At the PBEsol on HSE06 geometries level, an O vacancy with added 2 H (charge +2; 3.0 Å into the amorphous Al2O3 from the interface; nearest its centre are H at 1.4 Å, O at 1.9 Å and Al at 2.0 Å) in a stack of amorphous SiO2 capped with amorphous Al2O3 (remark: atoms' shifts narrowly missed their lab check; one small model of the interface) shows an initial-state O 1s binding energy shift due to the defect, for a single atom 2.8 Å from the defect centre of 1.17 eV, an initial-state Al 2p binding energy shift due to the defect, for a single atom 2.9 Å from the defect centre of 1.30 eV, an initial-state O 1s binding energy shift due to the defect, for a single atom 2.9 Å from the defect centre of 1.69 eV, an initial-state Al 2p binding energy shift due to the defect, for a single atom 3.3 Å from the defect centre of 1.84 eV, an initial-state O 1s binding energy shift due to the defect, for a single atom 3.5 Å from the defect centre of 1.15 eV and an initial-state O 1s binding energy shift due to the defect, for a single atom 3.6 Å from the defect centre of 1.05 eV.
At the rev-vdW-DF2 level, a bilayer of GaSe-type GaInS2 (S-Ga-In-S from the bottom) on HfSe2 midway between AbC AccA and AbC BaaB stacking (sites lettered from the bottom, anions in capitals, strained to a common lattice) (remark: not checked against measurements) shows an electrostatic potential difference (vacuum above minus vacuum below) of -328.3 mV.
At the PBE0-D3(BJ) on r2SCAN+rVV10 geometries level, the reaction B-N + H2 → B-H + H-N of one molecule with one B-N bond in amorphous sp²-bonded BN (at one 1.51 Å bond picked for a low transition state and for a low product, with the attacked B bonded to 3 N, and the leaving N to 3 B at angles of 105° and 135° to the bond) (remark: barely checked against measurements; the glass is a bond-switching model; probably about 0.2 eV too low, to judge by coupled cluster on molecules) shows a TS energy (relative to the isolated molecule and bare glass) of 0.97 eV and an activation energy relative to the molecule's lowest-energy state next to the bond of 0.91 eV.
At the harmonic transition-state theory on r2SCAN+rVV10//rev-vdW-DF2 level, the reaction Rh(hfac)(CO)2* → Rh(CO)2* + hfac* on Rh(111) precovered with 2.5 I per nm² (1.57 nm² cell, hfac: hexafluoroacetylacetonate) (remark: the same calculation in rev-vdW-DF2 missed its lab check on clean surfaces' barriers; the barrier may be too high, as the path starts above the reactants' lowest state; the slab's lower magnetic state isn't used) shows a lg(k_fwd/s⁻¹) at 200 °C of 1.3, a lg(k_fwd/s⁻¹) at 300 °C of 3.5, a lg(k_fwd/s⁻¹) at 400 °C of 5.0 and a common logarithm of the reaction probability per surface collision from the gas phase at 300 °C, layer blocking not included of 0.0.
According to DFT-HSE06, interstitial S in wurtzite BeO (P63mc) (in the lowest form on its migration path) (remark: not checked against measurements) has a charge-state -2 relaxation volume, Fermi level pinned to the valence band edge of 31.5 Å3 and a relaxation volume in charge state -2 with the Fermi level at the conduction band minimum of 15.5 Å3.
At the DFT-r2SCAN level, an O atom (bonded to 2 In and 1 Ga; 3.00 Å from the defect) at interstitial H (charge -1; as a hydroxyl; nearest metals In at 2.6 Å, Zn at 2.6 Å, In at 2.7 Å, Ga at 2.8 Å and Ga at 3.0 Å) in amorphous In-Ga-Zn-O (In:Ga:Zn = 3:2:1) (remark: not checked against measurements; a learned potential made the glass; it may ionize in a larger cell; metals trap two of the electrons, and in HSE06 such forms are almost never as stable as charge +1; without the cell's charged background, about 0.2 eV higher per unit of positive charge; with the core hole its sign may differ) shows an O 1s XPS binding energy shift (initial-state approximation) referenced to the mean of all O sites in the defect-free film of -0.41 eV and an initial-state O 1s core-level binding energy shift relative to the same atom in the defect-free structure of 0.06 eV.
According to PBEsol on HSE06 geometries, Si on the Al site paired with N on the O site in θ-aluminum(III) oxide (defect charge +1, electron spin 1/2, Al site with 4 Al–O bonds averaging 1.77 Å and O site with 3 O–Al bonds averaging 1.79 Å, symmetry approx. C1) has a total net spin on aluminum atoms of 0.00 electrons, a total net spin on nitrogen atoms of 0.73 electrons, a total net spin on oxygen atoms of 0.26 electrons and a total net spin on silicon atoms of 0.01 electrons.
At the r2SCAN+rVV10 on rev-vdW-DF2 geometries level, an ordered monolayer of the carboxylic acid C19H38O2 (R-COOH → RCOO* + H*, R = octadecyl, H* on a surface anion) on bare (110)-oriented RuO2 surface (coverage 2.55 molecules nm⁻², 1 per surface cell) (remark: not checked against measurements; r2SCAN+rVV10's magnetism here may be an artefact) shows a WF of the uncoated surface of 5.60 eV.
According to RPBE on rescaled r2SCAN geometries, a free-standing (110) slab, 0.63 nm thick, of platinum dialuminide (PtAl2) (Fm-3m) (3-layer slab at 300 K, current in the [001] direction) (remark: not checked against measurements) has a width-normalised Sharvin conductance GSh/W of 7.04 G₀/nm, a ballistic Landauer conductance per cross-sectional area G/A of 0.861 ×10¹⁵ S/m², a ballistic conductance per area normalized to the bulk value of 0.958 and a σ/σ_bulk in the constant relaxation time approximation with τ = τ_bulk of 0.671.
According to binary-encounter-Bethe (BEB) theory on G0W0 levels//ωB97X-D3(BJ), gaseous Co(OAc)2 (name: bis(acetato)cobalt) (remark: not checked against measurements) has a maximum total EI cross section of 18.5 Å² and an electron energy at the ionization cross section maximum of 95 eV.
According to DD-r2SCAN, Mn on the Ti site in rutile titanium(IV) oxide (P4_2/mnm) (overall spin moment 3 μB when the defect charge is 0, 4 μB when it is -1) (remark: depends on the cell's size) has a (-1/0) CTL above the VBM of 1.74 eV and a (-1/0) CTL below the CBM of 1.73 eV.
At the DFT-PBEsol level, Co substituting for Ti at the coincidence interface of C54 TiSi2(001) with Ti-terminated TiN(111) (one solute atom per 1.38 nm², matched at 7:19 surface cells, rotated by 4.2°, TiN strained by -3.1% and -3.6%, with a the shortest axis and c the longest) (remark: not checked against measurements; an idealized interface, with no sites tried inside the TiN; the host has moments that may be an artifact; the interface was relaxed in a higher electronic state) shows an E_seg at the most stable segregation site, relative to a substitutional site in bulk TiSi2 (negative if bound) of -1.67 eV.